DFT results

Within G0W0@r2SCAN (with r2SCAN's spin-orbit coupling added), rhombohedral Mg3MoO6 in #148 is found to have a calculated min. direct gap (G0W0, incl. SOC) of 4.53 eV and a calculated G0W0+SOC direct–fundamental gap difference of 0.12 eV.
Within G0W0@r2SCAN (with r2SCAN's spin-orbit coupling added), RbLaSe2 in R-3m is found to have a calculated min. direct gap (G0W0, incl. SOC) of 3.91 eV and a calculated G0W0+SOC direct–fundamental gap difference of 0.41 eV.
rhombohedral BeNi7C32O32 in #146 was studied in G0W0@r2SCAN, where its calculated min. direct gap (G0W0, incl. SOC) equals 3.81 eV and its calculated G0W0+SOC direct–fundamental gap difference equals 0.00 eV.
orthorhombic LiSrYS3 in #62 was studied in G0W0@r2SCAN (with r2SCAN's spin-orbit coupling added), where its calculated min. direct gap (G0W0, incl. SOC) equals 3.64 eV and its calculated G0W0+SOC direct–fundamental gap difference equals 0.00 eV.
orthorhombic Al5Sb3Te3 in #25 was studied in G0W0@r2SCAN (with r2SCAN's spin-orbit coupling added), where its calculated min. direct gap (G0W0, incl. SOC) equals 1.94 eV and its calculated G0W0+SOC direct–fundamental gap difference equals 0.04 eV.
orthorhombic CaSbF5 in #63 was studied in G0W0@r2SCAN (with r2SCAN's spin-orbit coupling added), where its calculated min. direct gap (G0W0, incl. SOC) equals 8.23 eV and its calculated G0W0+SOC direct–fundamental gap difference equals 0.10 eV.
tetragonal ZnBeTe2 in #115 was studied in G0W0@r2SCAN (with r2SCAN's spin-orbit coupling added), where its calculated min. direct gap (G0W0, incl. SOC) equals 2.98 eV and its calculated G0W0+SOC direct–fundamental gap difference equals 0.24 eV.
orthorhombic HfSnO4 in #65 was studied in G0W0@r2SCAN (with r2SCAN's spin-orbit coupling added), where its calculated min. direct gap (G0W0, incl. SOC) equals 4.66 eV and its calculated G0W0+SOC direct–fundamental gap difference equals 0.00 eV.
Within G0W0@r2SCAN (with r2SCAN's spin-orbit coupling added), BaCdO2 in P3121 is found to have a calculated min. direct gap (G0W0, incl. SOC) of 3.28 eV and a calculated G0W0+SOC direct–fundamental gap difference of 0.00 eV.
Within G0W0@r2SCAN (with r2SCAN's spin-orbit coupling added), orthorhombic AlTaO4 in #60 is found to have a calculated min. direct gap (G0W0, incl. SOC) of 5.62 eV and a calculated G0W0+SOC direct–fundamental gap difference of 0.13 eV.
Within G0W0@r2SCAN (with r2SCAN's spin-orbit coupling added), CdC2O2N2H6I2 in P-1 is found to have a calculated min. direct gap (G0W0, incl. SOC) of 5.06 eV and a calculated G0W0+SOC direct–fundamental gap difference of 0.06 eV.
Within G0W0@r2SCAN (with r2SCAN's spin-orbit coupling added), Al2SeS2 in Cc is found to have a calculated min. direct gap (G0W0, incl. SOC) of 3.93 eV and a calculated G0W0+SOC direct–fundamental gap difference of 0.03 eV.
orthorhombic HgCdTeS in #26 was studied in G0W0@r2SCAN (with r2SCAN's spin-orbit coupling added), where its calculated min. direct gap (G0W0, incl. SOC) equals 0.57 eV and its calculated G0W0+SOC direct–fundamental gap difference equals 0.00 eV.
trigonal SrMg2As2 in #164 was studied in G0W0@r2SCAN (with r2SCAN's spin-orbit coupling added), where its calculated min. direct gap (G0W0, incl. SOC) equals 2.67 eV and its calculated G0W0+SOC direct–fundamental gap difference equals 0.30 eV.
orthorhombic BaZnS2 in #62 was studied in G0W0@r2SCAN (with r2SCAN's spin-orbit coupling added), where its calculated min. direct gap (G0W0, incl. SOC) equals 3.43 eV and its calculated G0W0+SOC direct–fundamental gap difference equals 0.00 eV.
orthorhombic Tl2SeS in #69 was studied in G0W0@r2SCAN (with r2SCAN's spin-orbit coupling added), where its calculated min. direct gap (G0W0, incl. SOC) equals 1.37 eV and its calculated G0W0+SOC direct–fundamental gap difference equals 0.45 eV.
tetragonal Ag2MgSiTe4 in #121 was studied in G0W0@r2SCAN (with r2SCAN's spin-orbit coupling added), where its calculated min. direct gap (G0W0, incl. SOC) equals 1.45 eV and its calculated G0W0+SOC direct–fundamental gap difference equals 0.00 eV.
Within G0W0@r2SCAN (with r2SCAN's spin-orbit coupling added), trigonal Ti2SnO6 in #162 is found to have a calculated min. direct gap (G0W0, incl. SOC) of 4.10 eV and a calculated G0W0+SOC direct–fundamental gap difference of 0.48 eV.
Within G0W0@r2SCAN (with r2SCAN's spin-orbit coupling added), orthorhombic La3BiO7 in #63 is found to have a calculated min. direct gap (G0W0, incl. SOC) of 3.37 eV and a calculated G0W0+SOC direct–fundamental gap difference of 0.28 eV.
tetragonal PbTiO4 in #109 was studied in G0W0@r2SCAN (with r2SCAN's spin-orbit coupling added), where its calculated min. direct gap (G0W0, incl. SOC) equals 2.42 eV and its calculated G0W0+SOC direct–fundamental gap difference equals 0.00 eV.
Within G0W0@r2SCAN (with r2SCAN's spin-orbit coupling added), tetragonal Hg4BeSe5 in #82 is found to have a calculated min. direct gap (G0W0, incl. SOC) of 0.43 eV and a calculated G0W0+SOC direct–fundamental gap difference of 0.00 eV.
Within G0W0@r2SCAN (with r2SCAN's spin-orbit coupling added), NaNb3O8 in Ibam is found to have a calculated min. direct gap (G0W0, incl. SOC) of 3.94 eV and a calculated G0W0+SOC direct–fundamental gap difference of 0.05 eV.
MgHgZn2S4 in I-42m was studied in G0W0@r2SCAN (with r2SCAN's spin-orbit coupling added), where its calculated min. direct gap (G0W0, incl. SOC) equals 3.05 eV and its calculated G0W0+SOC direct–fundamental gap difference equals 0.00 eV.
Within G0W0@r2SCAN (with r2SCAN's spin-orbit coupling added), GaAlAsP in R3m is found to have a calculated min. direct gap (G0W0, incl. SOC) of 2.32 eV and a calculated G0W0+SOC direct–fundamental gap difference of 0.23 eV.